Simulation summary

rVV10 gives Rb3VSe4 (#217) a computed smallest direct gap of 1.082 eV.